Q: What does DFT-r2SCAN give for YAu2O4 (I41/a)?
A: The calculated band gap is 0.6 eV.

Q: What does time-dependent r²SCAN give for wurtzite BeS (P63mc)?
A: The main peak of electron energy loss by TDDFT is 21.2 eV.

Q: What does DFT-r2SCAN give for La2Y (Cmcm)?
A: The net moment is 0.0 μB per atom.

Task: estimate the DFT-r2SCAN result for ordered Na0.5Li0.5Cl (P3m1, trigonal).
Answer: bulk modulus 24 GPa

Q: What does DFT-r2SCAN give for Ba7Ru8O24 (Pm-3m, cubic)?
A: The density is 7.03 g/cm³, the energy above competing phases is 59 meV/atom, the cohesive energy is 5.31 eV/atom and the states at Fermi level is 0.16 per eV per atom.

Q: What does DFT-r2SCAN give for the (121) surface of CaCoO3 (Pnma, orthorhombic)?
A: The surface energy is 0.9 J/m².

Task: estimate the DFT-PBEsol result for Sc2O (P-3m1, trigonal).
Answer: volume 15 Å³ per atom

Q: What does r²SCANh give for CdGaAlSiAs4 (I-4, tetragonal)?
A: The energy of formation is -0.4 eV per atom.

Task: estimate the DFT-r2SCAN result for SnP (P-3m1, trigonal).
Answer: volume 25 Å³ per atom

Q: What does G0W0 from r²SCAN (with r²SCAN's spin-orbit coupling added) give for Ca2SnTeO7 (Imma, orthorhombic)?
A: The calculated least direct gap by G0W0 with spin-orbit coupling is 4.92 eV and the calculated excess of the least direct gap over the band gap by G0W0 with spin-orbit coupling is 0.09 eV.

Task: estimate the r²SCAN+rVV10 result for In2PTe (P-3m1, trigonal).
Answer: volume 31 Å³ per atom

Task: estimate the DFT-r2SCAN result for Fe7TaO12 (C2/m).
Answer: bulk modulus 158 GPa

Task: estimate the r²SCAN, of the electrons alone, at long wavelengths result for SrAc2Si2O8 (R-3m).
Answer: birefringence 0.020 and refractive index 1.890

Task: estimate the Boltzmann equation in r²SCAN result for Bi6SeO12 (R-3, rhombohedral).
Answer: share of the lattice thermal conductivity that is tunnelling between modes at 300 K by the Boltzmann equation in r2SCAN 26.19 %, ratio of the best direction's lattice thermal conductivity to the worst's at 300 K by the Boltzmann equation in r2SCAN 1.69, lattice thermal conductivity in its worst direction at 300 K by the Boltzmann equation in r2SCAN 1.37 W/(m K), mean width of the phonons, as a share of their frequency, at 300 K by the Boltzmann equation in r2SCAN 4.75 % and mean lattice thermal conductivity in r2SCAN at 300 K 1.7 W/(m K)

Task: estimate the DFT-r2SCAN result for Si2ON2 (Cmc21, orthorhombic) (temperature: 300, grain: 20).
Answer: lattice thermal conductivity in its best direction at 300 K by the Boltzmann equation in r2SCAN 98.87 W/(m K), mean lattice thermal conductivity with one isotope of each element at 300 K by the Boltzmann equation in r2SCAN 90.23 W/(m K), share of the heat-carrying phonons' scattering that is by four-phonon collisions at 300 K by the Boltzmann equation in r2SCAN 5.8 %, free path beyond which half of the heat is carried at 300 K by the Boltzmann equation in r2SCAN 218.6 nm, lattice thermal conductivity along a at 300 K by the Boltzmann equation in r2SCAN 73.01 W/(m K) and lattice thermal conductivity along b at 300 K by the Boltzmann equation in r2SCAN 94.56 W/(m K)

Task: estimate the DFT-HSE06 result for Rb3BaYZrSb4 (P1, triclinic).
Answer: calculated band gap 1.2 eV

Q: What does r²SCAN+rVV10 give for Zn2InPSe2 (Imm2, orthorhombic)?
A: The density is 5.12 g/cm³, the energy above competing phases is 19 meV/atom and the cohesive energy is 3.14 eV/atom.

Q: What does r²SCAN+U give for ScAl(BO3)2 (R-3, rhombohedral) (non-spin-polarized)?
A: The energy of formation is -3.2 eV per atom.

Task: estimate the DD-r²SCANH with spin-orbit coupling result for FeHfTe (F-43m, cubic).
Answer: calculated band gap 1.6 eV

Task: estimate the r²SCAN, quasi-harmonic to first order result for Sc2InS4 (Fd-3m, cubic).
Answer: mean linear thermal expansion at 300 K by r2SCAN 15.0 10⁻⁶/K, mean linear thermal expansion from 300 to 1000 K by r2SCAN 15.9 10⁻⁶/K, mean Grüneisen parameter at 300 K by r2SCAN 1.57 and thermal pressure coefficient at 300 K by r2SCAN 2.65 MPa/K

Task: estimate the DFT-PBEsol result for RuBe4Al (F-43m).
Answer: density 4.82 g/cm³, energy above competing phases -75 meV/atom and states at Fermi level 0.37 per eV per atom

Task: estimate the DFT-HSE06 result for Sr3Ca2YAlSn5O18 (P21).
Answer: volume 12 Å³ per atom

Task: estimate the DFT-r2SCAN result for Hf3TaC2N2 (R-3m, rhombohedral).
Answer: net moment 0.0 μB per atom

Q: What does DFT-HSE06 give for ordered KCdWTe2I1.5Cl1.5 (R3, rhombohedral)?
A: The calculated least direct gap is 1.28 eV.